[vdW-DF-C09] trigonal TaNbO3Se (space group P31m) (remark: doubtful: it includes the strain energy of another functional's geometry): formation energy referenced to the P3m1 phases of Ta2O3Se and Nb2O3Se = -4.562 meV per atom